Formula	Space group	Case	Method	Remark	Formation energy [eV]
monoclinic Cs2BaThS4	P2/m, No. 10	v_Ba^{×}, 32-atom cell, from the pure elements	r²SCAN	-	8.00
orthorhombic In2Al2NAs3	Amm2, No. 38	v_Al^{×}, 32-atom cell, from the pure elements	DFT-LDA	doubtful: it includes the strain energy of another functional's geometry	3.46
cubic IrPtSi	F-43m, No. 216	v_Pt^{×}, 48-atom cell, from the pure elements	HSE	doubtful: it includes the strain energy of another functional's geometry	3.27
cubic NiAsS	P2_13, No. 198	S_Ni^{×}, 24-atom cell, from the pure elements	HSE	doubtful: it includes the strain energy of another functional's geometry	2.43
tetragonal Sc2PdAu	P4/mmm, No. 123	Au_Sc^{×}, 32-atom cell, from the pure elements	r²SCAN	-	0.47
Y5Ru2Au	Fmmm	neutral Ar interstitial, 32-atom cell, from the pure elements	AM05	doubtful: it includes the strain energy of another functional's geometry	3.47
trigonal AgZnIn	P3m1, No. 156	v_In^{×}, 27-atom cell, from the pure elements	SevenNet-l3i5 (machine-learned potential)	-	0.25
rhombohedral MgSc2MoO6	R3, No. 146	Sc_i^{×}, 40-atom cell, from the pure elements	GGA-PBEsol	-	-1.17
tetragonal CrPdAu2	P4/mmm, No. 123	v_Pd^{×}, 32-atom cell, from the pure elements	r²SCAN	doubtful: it includes the strain energy of another functional's geometry	1.16
trigonal Ga3Al3P4As2	P3m1, No. 156	v_Ga^{×} (site 1 of 3), 48-atom cell, from the pure elements	r²SCAN+D3(BJ)	doubtful: it includes the strain energy of another functional's geometry	4.75
orthorhombic Hf2TaMoSi2	Pmc2_1, No. 26	v_Ta^{×}, 24-atom cell, from the pure elements	GGA-PBEsol	-	3.42
monoclinic Y6GaAs2Se3	C2/m, No. 12	v_Y^{×} (next to 2 As, 1 Ga and 3 Se), 36-atom cell, from the pure elements	GGA-PBEsol	doubtful: it relaxed to a cell whose proportions differ from the given one's by over 8%	3.42
hexagonal HfTi3C2	P6_3/mmc, No. 194	Ti_Hf^{×}, 48-atom cell, from the pure elements	r²SCAN+SOC	doubtful: it includes the strain energy of another functional's geometry	0.05
monoclinic TaMo3Se4Te4	Cm, No. 8	v_Mo^{×} (site 1 of 3), 24-atom cell, from the pure elements	r²SCAN	doubtful: it includes the strain energy of another functional's geometry	3.69
trigonal W3VS4Se4	P3m1, No. 156	Se_S^{×} (site 3 of 4), 36-atom cell, from the pure elements	rVV10	-	0.60
tetragonal Mg3Pt4Zn	I4/mmm, No. 139	Pt_Mg^{×} (next to 4 Mg and 8 Pt), 32-atom cell, from the pure elements	GGA-PBEsol	doubtful	1.10
cubic MgZrRhNi	F-43m, No. 216	Rh_Zr^{×}, 32-atom cell, from the pure elements	HSE	doubtful: it includes the strain energy of another functional's geometry	1.52
rhombohedral Sr2TlInI6	R3, No. 146	v_I^{×} (site 1 of 2), 30-atom cell, from the pure elements	r²SCAN	-	3.51
InGaAl2P4	Pmm2	neutral In-on-Ga antisite, 64-atom cell, from the pure elements	r²SCAN	-	0.39
monoclinic Mg2AgInS4	Cm, No. 8	v_S^{×} (next to 1 Ag, 2 In and 1 Mg), 32-atom cell, from the pure elements	HSE	doubtful: it includes the strain energy of another functional's geometry	2.70
triclinic Cd3B2O6	P-1, No. 2	v_Cd^{×} (site 3 of 3), 44-atom cell, from the pure elements	MACE-MPA-0 (machine-learned potential)	-	3.62
monoclinic RbVOBr4	C2, No. 5	Va_O^{×}, 28-atom cell, from the pure elements	r²SCAN+D3(BJ)	-	2.16
tetragonal Th2Pd2In	P4/mbm, No. 127	Th_In^{×}, 30-atom cell, from the pure elements	GGA-PBEsol	-	1.66
tetragonal Ba5Ge2Bi	I4/mcm, No. 140	Ba_i^{×}, 32-atom cell, from the pure elements	PET-MAD-S 1.6 (machine-learned potential)	-	1.83
Au4In7Bi	P-43m	neutral Au interstitial, 24-atom cell, from the pure elements	HSE	doubtful: it includes the strain energy of another functional's geometry	0.88
monoclinic Sn4S4Se3Te	Pm, No. 6	Li_i^{×}, 24-atom cell, from the pure elements	rVV10	-	-1.94
cubic Ag3InTiSe4	P-43m, No. 215	v_Ag^{×}, 36-atom cell, from the pure elements	LAK	doubtful: it includes the strain energy of another functional's geometry	0.98
rhombohedral HfV3C4	R-3m, No. 166	Hf_V^{×} (site 2 of 2), 32-atom cell, from the pure elements	GGA-PBEsol	-	-0.32
tetragonal Hf4CuS8	I-4m2, No. 119	v_S^{×} (3-fold site), 26-atom cell, from the pure elements	r²SCAN	doubtful: the cell's symmetry or starting geometry may have kept it from a lower structure	4.74
tetragonal Zr5TiZn4	P4/mmm, No. 123	v_Zn^{×} (site 1 of 2), 40-atom cell, from the pure elements	PET-OMAD-S (machine-learned potential)	doubtful: it relaxed to a cell whose proportions differ from the given one's by over 8%	1.81
Ca5P3H	P63/mcm	neutral Ca vacancy (14-fold site), 36-atom cell, from the pure elements	r²SCAN	-	3.65
Sr2Ag2ZrS5	C2/m	neutral Zr-on-Sr antisite, 30-atom cell, from the pure elements	rev-vdW-DF2	-	2.06